r²SCAN+rVV10 run on C20H8N2S4 (space group P21) finished: electron DOS mass m_de = 4.8 m_0, conduction band effective density of states N_c at 300 K = 2.7e+20 cm⁻³, energy difference between the first and second conduction bands = 0.06 eV, effective mass of holes = 11 m_0, effective hole mass for density of states calculations = 11 m_0, N_V (300 K) = 9.3e+20 cm⁻³
r2SCAN run on Au3GaSi (space group Cmcm) finished: PDOS(E_F) of gold 5d orbitals per eV per atom of Au = 0.10, PDOS(E_F) of gallium 4s orbitals per eV per atom of Ga = 0.13, PDOS(E_F) of gallium 4p orbitals per eV per atom of Ga = 0.51, PDOS(E_F) of silicon 3p orbitals per eV per atom of Si = 0.64
r2SCAN run on MgPtSi (space group Pnma) finished: shortest Pt–Si distance = 2.45 Å, shortest Mg–Pt distance = 2.76 Å
r2SCAN run on Ca2AgZnN (space group P21/m) finished: mean atomic volume = 20 A^3/atom
r2SCAN run on BaTl3 (space group Cmcm) finished: reflectance at 450 nm = 61 %, reflectance at 550 nm = 64 %, reflectance at 633 nm = 68 %, reflectance at 650 nm = 68 %
r2SCAN run on SrCaAu2In4 (space group Amm2) finished: gold 5d occupation number per atom = 9.6, barycentre of the filled part of the Au 5d band referenced to the Fermi energy = -5.03 eV, indium 5s occupation number per atom = 1.3, barycentre of the filled part of the In 5s band referenced to the Fermi energy = -5.65 eV, indium 5p occupation number per atom = 2.5, barycentre of the filled part of the In 5p band referenced to the Fermi energy = -2.77 eV
r²SCAN+rVV10 run on Bi2Cu2ScO4Se2 (space group I4/mmm) finished: bare intraband plasma frequency ħω_p = 1.92 eV, smallest eigenvalue of the unscreened plasma frequency tensor = 0.46 eV, lowest volume plasmon energy E_p = 1.18 eV, photon-energy span of the clear window above the plasmon = 0.60 eV, solar-weighted absorptance of an optically thick sample = 70 %, visible light transmittance of a 10 nm film = 74 %
r2SCAN run on NiPd2Cu (space group P4/mmm) finished: interband ε_2 at 3 eV = 11, interband ε_2 at 5 eV = 5.8